Compound, System, Method, Remark, Energy barrier for the surface reaction from the adsorbed initial state [eV]
Ir(acac)(CO)2* → Ir(CO)2* + acac* on Ir(211) with 7.7 CO nm⁻² preadsorbed, "1.82 nm² cell, acac: acetylacetonate", RPBE//rev-vdW-DF2, "an adsorbed state may be short-lived; it may split as it lands; the reactant is unbound in this method, so this means little", 0.23